Compound; Symmetry; Case; Functional; Remark; ΔH relative to the NaCl-type structure [meV/atom]
wurtzite InSb; P63mc; at 1 GPa; r2SCAN+D3(BJ); doubtful: it includes the strain energy of another functional's geometry; -113.0
hexagonal SnS; P6₃/mmc; at 1.5 GPa; PET-MAD-S 1.6 (machine-learned potential); -; 70.74
hexagonal GeSe; P6₃/mmc; at 2 GPa; N12; doubtful: it includes the strain energy of another functional's geometry; 67.43